Computed values

## Al_i in amorphous W50Si20N30, initially placed in the largest voids and relaxed, averaged over sites
RPBE on r2SCAN geometries results
remark: the same calculation in r2SCAN missed its lab check; a learned potential made the glass; the glass settled further at some sites; single hops understate the barrier to diffusion
barrier of the easiest single hop: 1.18 eV
solution energy at the easiest hop's saddle (against bulk Al): 1.14 eV

## AB-type thermal ALD of PtSi (A = PtF6, B = SiH4) on Si-terminated PtSi(011) (cell axes b < a < c), doses: 10 Pa for 2 s then 100 Pa for 10 s, with 5 s purges
a mean-field microkinetic model on optB88-vdW//rev-vdW-DF2 (worse than guessing on published processes) results
remark: this model missed its lab check; some by-products' volatility is assumed; saturation is unsure, as dense layers rebuild the surface; self-limited growth; the amount may depend on the film's assumed reach
net Pt growth per cycle (200 °C): 1.6 atoms/nm²
net Si growth per cycle (200 °C): 1.4 atoms/nm²
net Pt growth per cycle (300 °C): 7.2 atoms/nm²
net Si growth per cycle (300 °C): 7.2 atoms/nm²
net Pt growth per cycle (400 °C): 8.6 atoms/nm²
net Si growth per cycle (400 °C): 8.6 atoms/nm²

## bare monoclinic ZrO2(-111), ordered monolayer of the phosphonic acid C4H11O3P (R-PO(OH)2 → RPO3H* + H*, R = butyl, H* on a surface anion), 4.51 molecules per nm², 2 per cell
BEEF-vdW on rev-vdW-DF2 geometries results
remark: this kind of calculation missed its lab check; such changes were mostly too negative; a proton has passed between the heads, so the equation gives their average form
change in work function on coating (the step in the vacuum level, with no band bending): -1.08 eV

## surface-bound AlH(CH3)I on aluminum-terminated Al3Ti(110)
detailed balance with unit sticking on RPBE//rev-vdW-DF2 results
remark: the same calculation in rev-vdW-DF2 missed its lab check on binding energies
log10 of the desorption rate constant in s⁻¹ (200 °C): 5.2
log10 of the desorption rate constant in s⁻¹ (300 °C): 7.3
log10 of the desorption rate constant in s⁻¹ (400 °C): 8.8

## gaseous In(OMe)2, name: dimethoxoindium
CCSD(T)//ωB97X-D3(BJ) results
remark: not checked against measurements
vertical ionization energy: 8.10 eV
adiabatic ionization energy: 7.40 eV
vertical electron affinity: 2.07 eV
adiabatic electron affinity: 2.63 eV
anion vertical detachment energy: 3.00 eV

## OH-terminated amorphous HfO2 (6.7 OH/nm²), reaction O-H* + O-Hf(NEtMe)3* → (O)2Hf(NEtMe)2* + HNEtMe (later ligand exchange; following O-H* + Hf(NEtMe)4 → O-Hf(NEtMe)3* + HNEtMe; the grafted Hf is bonded to two O and one OH of the surface), 1.19 nm² surface cell
transition-state theory on ωB97M-V//r2SCAN+rVV10 results
remark: r2SCAN+rVV10 missed its lab check on barriers; one patch of a glass that a learned potential made; the products lie above the transition state
log10 of the rate constant of crossing the barrier in s⁻¹ (from the start of the path, 100 °C): 7.3
log10 of the rate constant of crossing the barrier in s⁻¹ (from the start of the path, 200 °C): 8.3
log10 of the rate constant of crossing the barrier in s⁻¹ (from the start of the path, 300 °C): 9.0
log10 of the rate constant of crossing the barrier in s⁻¹ (from the start of the path, 400 °C): 9.4

## gaseous ZnCp2⁺, doublet, cation of: bis(cyclopentadienyl)zinc
ωB97X-D3(BJ) results
Hirshfeld charge on the Zn atom: 0.52 e
least positive Hirshfeld charge on one cyclopentadienyl ligand: 0.00 e
most positive Hirshfeld charge on one cyclopentadienyl ligand: 0.48 e
Hirshfeld spin population on the Zn atom: 0.01
lowest Hirshfeld spin population on one cyclopentadienyl ligand: 0.04
highest Hirshfeld spin population on one cyclopentadienyl ligand: 0.96

## zircon-type HfSiO4, V_Hf, charge +1, spin 1/2, about C1 symmetry, nucleus: Hf with 8 O at 2.09 to 2.28 Å, 4.56 Å from the atom with the most spin
r2SCAN on HSE06 geometries results
remark: the state is in doubt; the isotropic part lacks core polarization
isotropic ¹⁷⁷Hf hyperfine coupling a: -1.25 MHz
axial ¹⁷⁷Hf hyperfine coupling b (A∥ = a + 2b): 0.07 MHz

## gaseous Hacac⁻, doublet, anion of: acetylacetone (enol)
ωB97X-D3(BJ) results
remark: more diffuse functions might bind the anion more; the ion is at best metastable
Hirshfeld spin population on each CH3 group: 0.09
lowest Hirshfeld spin population on one C atom that bears no H: 0.25
highest Hirshfeld spin population on one C atom that bears no H: 0.36
Hirshfeld spin population on the OH group: 0.11
Hirshfeld spin population on the CH group: -0.04
Hirshfeld spin population on the O atom that bears no H: 0.17

## SiGe (F-43m), recoiling Ge atom, bonded to 4 Si, 144-atom cell at 0 K, kicked about 3° off [111], 68° from pointing at a bonded neighbour, on a line that passes 2.1 Å from the Si atom 4.1 Å ahead, one trajectory after a recoil of 13.1 eV
r2SCAN molecular dynamics results
number of vacant Ge sites left: 1
number of vacant Si sites left: 0.00
number of atoms left out of place (interstitial, shifted or on another element's site): 1
number of atoms that took a like atom's site: 0.00
final distance of the struck atom from its site: 4.7 Å

## CH3CH* + O* → CH3C* + OH* step on the (0001) surface of Ru
harmonic transition-state theory on RPBE//rev-vdW-DF2 results
log10 of the forward rate constant in s⁻¹ (200 °C, per site at unit coverages): -1.8
log10 of the forward rate constant in s⁻¹ (300 °C, per site at unit coverages): 0.9
log10 of the forward rate constant in s⁻¹ (400 °C, per site at unit coverages): 2.8
log10 of the backward rate constant in s⁻¹ (300 °C, per site at unit coverages): 0.2

## amorphous organosilicate dielectric (SiCOH) averaging 0.67 methyl groups per silicon atom (simulated as Si27C18O45H54), reaction Si-O + CH3OH → Si-OCH3 + H-O of one molecule with one Si-O bond, at a typical Si–O–Si linkage of 150°, breaking bond 1.62 Å, target Si bonded to 3 O and 1 C, leaving O to 2 Si
PBE0-D3(BJ) on r2SCAN+rVV10 geometries results
remark: the glass is a bond-switching model
theoretical gap of the cell at Γ (before the molecule comes): 7.91 eV
theoretical gap of the cell at Γ (with the molecule beside it, before it reacts): 7.65 eV
theoretical gap of the cell at Γ (at the transition state): 7.28 eV
theoretical gap of the cell at Γ (in the product): 7.89 eV

## Ga,Ta-codoped polar orthorhombic ZrO2 (Pca2₁) with 12.5% Ga and 12.5% Ta on the cation sites, stress-free, one Zr24Ga4Ta4O64 SQS, monodomain, 1 = long axis, 3 = polarization direction with fluorite as the nonpolar reference
r2SCAN+rVV10 results
remark: not checked against measurements; linear only in small strains
elastic constant C11: 180 GPa
elastic constant C22: 293 GPa
elastic constant C33: 344 GPa
elastic constant C23: 83 GPa
elastic constant C13: 24 GPa
elastic constant C12: 26 GPa

## a-In-Zn-O (cation ratio In:Zn = 2:1), O atom (bonded to 1 In and 3 Zn; 2.97 Å from the defect) at an O vacancy holding one H (charge +1; as H on metal; the missing O was bonded to 2 In and 2 Zn; nearest metals In at 2.1 Å, Zn at 2.2 Å, Zn at 2.6 Å, In at 2.6 Å and Zn at 3.3 Å)
DFT-r2SCAN results
remark: not checked against measurements; a learned potential made the glass; without the cell's charged background, about 0.2 eV higher per unit of positive charge; with the core hole its sign may differ
initial-state O 1s binding-energy shift (relative to its element's mean in the defect-free film): -0.22 eV
initial-state O 1s binding-energy shift (relative to the same atom without the defect): 0.01 eV

## isolated system of one neutral indium atom and one neutral tungsten atom, spin-polarized (unrestricted), lowest state found
scalar-relativistic r2SCAN results
expectation value of S² (2.6 Å apart): 8.78

## loss of I⁺ from gas-phase SiHF2I⁺ leaving neutral SiHF2
ωB97M-V//ωB97X-D3(BJ) results
remark: not checked against measurements
dissociation energy at 0 K: 3.71 eV

## Al on Zr's site in amorphous Ru50Zr50, mean over sites
RPBE on r2SCAN geometries results
remark: the same calculation in r2SCAN missed its lab check; a learned potential made the glass; only 1 site gave a value; sites were chosen for an easy hop of the host's atom
activation energy of the vacancy hop relative to Zr's own (barrier difference less binding): -0.06 eV

## isolated Ga atom on defective free-standing ML 1T-SnS2 (one V_S, upper S sublayer), relaxed adsorption geometry, approach from above
r2SCAN+rVV10 results
Bader charge of Ga: 0.52 e
Hirshfeld moment of Ga: 0.00 μB
net spin moment: 1 μB
shortest Ga-S distance: 2.67 Å
shortest Ga-Sn distance: 2.84 Å

## gas-phase dissociative ionization e⁻ + TeCl(NEtMe) → Te(NEtMe)⁺ + Cl + 2 e⁻
PBE0-D3(BJ)//ωB97X-D3(BJ) results
remark: not checked against measurements; a ground state's spin is unsure
thermochemical threshold energy at 0 K: 10.11 eV

## the gas-phase reaction Ti(C5Me5)(NMe2)3 → Ti(C5Me5)H(NMe2)2 + MeN=CH2
ωB97M-V//PBE0-D3(BJ) results
remark: not checked against measurements
reaction enthalpy at 298 K: 154.1 kJ/mol
Gibbs energy of reaction at 298 K and 1 bar: 99 kJ/mol
Gibbs energy of reaction at 500 K and 1 bar: 60 kJ/mol
Gibbs energy of reaction at 700 K and 1 bar: 23 kJ/mol

## amorphous SiO2 (densified), one triplet O2 molecule, one supercell's bottleneck, ring window of 10 Si + 10 O atoms, centered 1.98 Å from the nearest atom of the guest-free host, minimum contact distance d(O–O) = 2.37 Å
r2SCAN+rVV10 results
remark: the glass is a bond-switching model; the search can miss sites where the gas takes an electron or reacts
length of the hop over the barrier: 5.2 Å
largest net move of an atom of the glass in the hop over the barrier: 0.2 Å
barrier of that single hop from its shallower side (at coarser settings): 1.04 eV
barrier of that single hop from its deeper side (at coarser settings): 1.62 eV

## the reaction N2H4* → NH2NH* + H* on Rh(111) precovered with 1.3 acac per nm², 1.57 nm² cell, acac: acetylacetonate
harmonic transition-state theory on rev-vdW-DF2 results
remark: this method missed its lab check on clean surfaces' barriers; any barrier to entering the layer is left out
log10 of the reaction probability per collision from the gas (300 °C, if the layer doesn't block it): 0.0

## reaction HCl* → Cl* + H* on Si-terminated tetragonal MoSi2(112) precovered with 8.1 Cl per nm², surface cell area 1.24 nm²
rev-vdW-DF2 results
remark: this method missed its lab check on clean surfaces' barriers; the surface itself rearranges; the layer rearranges into a lower form than its reference; the layer has a lower arrangement that the search missed; counts from the reactant's rearranged layer; the top may be too high, as its layer is in a higher form than the reactant's; may include a further rebuilding of the surface
activation barrier from the adsorbed reactant: 0.86 eV

## 4H-SiC, Ge_Si, 4H, Si(h) site, neutral defects at 1×10²⁰ cm⁻³, directionally averaged
HSE06 (partly with r2SCAN force constants) + T-matrix and Boltzmann transport results
remark: the same calculation in r2SCAN missed its lab check
lattice thermal conductivity at 300 K (free paths limited by boundaries to 20 nm): 26.9 W/(m K)
lattice thermal conductivity at 300 K (free paths limited by boundaries to 100 nm): 60.0 W/(m K)
lattice thermal conductivity at 300 K (free paths limited by boundaries to 1000 nm): 113 W/(m K)

## bare (0001) face of beta-Si3N4, surface N atom (bonded to 3 Si, and to Hf of the adsorbate; 1.7 Å below the adsorbate-free surface's top heavy atom; one of 6 alike) beside the adsorbed product of the step HfCl3* → HfCl2* + Cl* (earlier: HfCl4 dissociates at its bond to Cl), surface coverage 0.67 nm⁻²
HSE06 ΔSCF on r2SCAN+rVV10 geometries results
remark: its lab check passed, but had no case like this; the surface is metastable, as it has a lower form; the product may have lower forms
core-level N 1s binding energy (from the vacuum level of the adsorbate-free surface, calibrated to one measured line): 403.04 eV
core-level N 1s binding-energy shift (relative to the substrate's own line): 0.38 eV

## gas-phase ion-pair formation e⁻ + InMe2Ph → InMePh⁺ + CH3⁻ + e⁻
PBE0-D3(BJ)//ωB97X-D3(BJ) results
remark: not checked against measurements
thermochemical threshold energy at 0 K: 8.46 eV

## pristine W(110), dichlorodimethylsilane adsorbed, 1.13 nm² supercell
optB88-vdW//r2SCAN+rVV10 results
remark: not checked against measurements
molecular adsorption energy (negative if bound): -0.72 eV

## cubic diamond (C), Sn_C-H_i complex, charge +1, atom: C with 1 H at 1.03 Å, 3 C at 1.55 Å and 1 Sn at 1.95 Å, 1.0 Å from the defect
PBEsol ΔSCF on r2SCAN geometries results
remark: such values missed their lab check; it made C-H's shift too negative
core-level C 1s binding-energy shift (relative to the perfect crystal): 0.60 eV

## Si–N bond rupture upon H3PO4 attack on the silicon nitride model compound Si(OH)3-NHSi(OH)3 in aqueous media, 3 additional explicit water molecules, 1 M etchant, associative mechanism
PBE0-D3(BJ)/SMD//B3LYP-D4 results
remark: this method missed its lab check; the change with temperature is unreliable; ωB97M-V's Si-N barriers are far below those from measured etch rates
log10 of the Eyring rate per bond in s⁻¹ (80 °C, 1 mol/L of etchant): 5.9
log10 of the Eyring rate per bond in s⁻¹ (160 °C, 1 mol/L of etchant): 5.0

## Ge (Fd-3m), Te on Ge's site at the coherent twin boundary on (111), charge 0, relative to its site in the bulk
r2SCAN (VASP) results
remark: not checked against measurements; the reference site may not be converged; the charge may not stay on the guest; a lower structure may be missing
site energy (1.2 Å from the fault's middle, in hexagonal stacking): -0.121 eV
site energy (2.1 Å from the fault's middle, in cubic stacking): -0.271 eV
site energy (4.5 Å from the fault's middle, in cubic stacking): 0.054 eV
site energy (5.3 Å from the fault's middle, in cubic stacking): 0.039 eV

## F at the Σ3 (111)[1-10] symmetric tilt grain boundary in fcc Cu, one solute atom per 0.66 nm²
RPBE results
remark: only its sign in r2SCAN was checked against measurements
Rice-Wang change in the work of separation per solute atom (negative if embrittling) (solute at its most stable site on either fracture surface): -2.23 eV

## bare AlN(10-10), band of the Si-N stretch of N bonded to three Al and Si (mixed with the skeletal bend at Al bonded to four N; one mode per cell) at the reacting site after the step SiMe3(NMe2) → SiMe3* + NMe2*, cell area 0.9 nm²
rev-vdW-DF2 results
remark: the product may have lower forms
mean length of the stretching bonds: 1.790 Å